formula; space group; theory; magnetic moment per atom [μ_B/atom]
hexagonal La2O3; P-3m1; hybrid DFT (HSE06); 0.0
BaRu2Sb2; P4/nmm; DFT-PBE; 0.0